Calculated properties

formula & system & functional & remark & result \\
\hline
MeSO3H adsorbed on bare Ru(0001) & coverage 0.99 per nm², intact & rev-vdW-DF2 & the same calculation in r2SCAN+rVV10 missed its lab check; at best metastable, as a reacted form is lower in r2SCAN+rVV10 & adsorption energy (negative if bound) -0.88 eV \\
gas-phase dissociative electron attachment e⁻ + SnCl(OMe) → Sn(OMe) + Cl⁻ & - & ωB97M-V//ωB97X-D3(BJ) & not checked against measurements & thermochemical threshold energy at 0 K 0.60 eV \\
AbbA BaC-stacked antiparallel heterobilayer of HfSe$_2$ on GaSe & sites lettered from the bottom, anions in capitals, strained to a common lattice & optB86b-vdW & not checked against measurements & valence band maximum relative to the vacuum above -5.681 eV; conduction band minimum relative to the vacuum above -5.124 eV \\
polar orthorhombic (Pca21) HfO2 with Mg on 6.25% of the cation sites and compensating vacancies on 3.12% of the O sites & (111) film at 0% biaxial strain, one quasi-random Hf30Mg2O62 cell & r2SCAN & not checked against measurements & mean static permittivity (at fixed strain) 21.1; static permittivity normal to the film (at fixed strain) 21.5; mean optical permittivity 4.57; static permittivity along the long axis a (at fixed strain) 18.7; static permittivity along b (at fixed strain) 22.1; static permittivity along the polar axis c (at fixed strain) 22.6 \\
Al(CH3CH(CH2)CH3)2Cp adsorbed on Al-terminated γ-TiAl(110) & - & r²SCAN+rVV10//rev-vdW-DF2 & the same calculation in rev-vdW-DF2 missed its lab check; some starts fell apart, so it may be short-lived; the slab's lower magnetic state isn't used & formation energy (against Al(CH3CH(CH2)CH3)2Cp(g)) -0.96 eV; formation energy (against Al(s), CH4(g) and H2(g)) 11.31 eV \\
monoclinic hafnium(IV) oxide & substitutional C impurity at the O site, on the O site with 4 Hf neighbours at a mean 2.20 Å, net spin 0 μB at charge 0 and 1 μB at charge -1 & HISS & one charge is never the lowest (negative U) & mass-weighted displacement ΔQ between the charge states (0/-1) 6.66 amu^½ Å; largest displacement of an atom between the charge states (0/-1) 0.68 Å \\
HfO$_2$:(Y,F) in the polar Pca2₁ phase, 12.5% cation-site Y and 6.25% anion-site F & stress-free, one quasi-random Hf28Y4O60F4 cell, single domain, axis 1 the long one and 3 along the polarization as counted from fluorite & PBEsol & not checked against measurements & piezoelectric constant d33 -1.8 pm/V; piezoelectric constant d31 -1.6 pm/V; piezoelectric constant d32 -1.8 pm/V; piezoelectric constant d15 -1.6 pm/V; piezoelectric constant d24 7.7 pm/V; piezoelectric constant d33,f of a clamped film (along c) -2.94 pm/V \\
Ti–N bond cleavage in Ti(OH)$_3$-NH$_2$ (a cluster model of the oxidized titanium nitride surface) by F⁻ in aqueous solution & 3 further explicit waters, etchant at 1 mol/L, a path on which the metal first binds the new group & PBE0-D3(BJ)/SMD//B3LYP-D4 & this method missed its lab check; the change with temperature is unreliable; the metal has fewer neighbors than in many solids, so may react far more easily than its film; the metal may hold too few waters; ωB97M-V's barriers on metals are below measured ones & log10 of the Eyring rate per bond in s⁻¹ (80 °C, 1 mol/L of etchant) 7.4 \\
amorphous mixed oxide of indium, gallium and zinc in the atomic proportions 4:1:1 & Ga atom (bonded to 4 O; 3.24 Å from the defect) at interstitial H (charge +1; as a hydroxyl; nearest metals In at 2.6 Å, Zn at 2.6 Å, In at 2.7 Å, In at 2.8 Å and Ga at 3.2 Å) & HSE06 on r²SCAN geometries & such values missed their lab check; a learned potential made the glass & quadrupole coupling C_Q of ⁷¹Ga -18.6 MHz \\
cubic diamond (carbon) & substitutional Bi, charge +1 & r2SCAN & - & distance from Bi to C (the 4 nearest C) 1.93 Å; stretching force constant between Bi and C (the 4 nearest C) 32.9 eV/Å² \\
a 5-atom Zn cluster on bare α-Al2O3(0001) & unreacted with the surface & rev-vdW-DF2 & the same calculation in r2SCAN+rVV10 missed its lab check; the flat form isn't level & energy of the heaped or upright form less the flat-lying form -0.13 eV \\
gas-phase dissociation Pt(MeCp)Me → PtMe + MeCp & - & r²SCAN-D4//ωB97X-D3(BJ) & not checked against measurements; a ground state's spin is unsure & bond dissociation energy at 0 K 2.58 eV \\
fragmentation of gaseous TaF$_2$(NH$_2$) into TaF$_2$ and NH$_2$⁻ upon electron capture & - & CCSD(T)//ωB97X-D3(BJ) & not checked against measurements; a ground state's spin is unsure & thermochemical threshold energy at 0 K 3.80 eV \\
interstitial F in amorphous In-Ga-Zn oxide (In:Ga:Zn = 4:2:3) & charge -1, as a fluoride ion, with F bonded to In at 2.23 Å, In at 2.25 Å, Zn at 2.49 Å & r2SCAN & a learned potential made the glass & highest harmonic wavenumber of the defect's atoms, with the host held 361 cm-1; Bader charge of that F -0.81 e \\
Si(100)-(2×1) with two H atoms per dimer, one at each end & O atom (in CH3O; bonded to C, and to Si of the surface) of reacted HCHO (turned into CH3O (with H from the slab, on Si)), coverage 0.85 per nm² & PBEsol ΔSCF on r²SCAN+rVV10 geometries & not checked against measurements; other products may be lower & core-level O 1s binding-energy shift (relative to O bonded to C in gaseous HCHO) -3.16 eV \\
WH2Cp adsorbed on W(110) & - & r²SCAN+rVV10//rev-vdW-DF2 & the same calculation in rev-vdW-DF2 missed its lab check & formation energy (against W(s), CH4(g) and H2(g)) 3.68 eV \\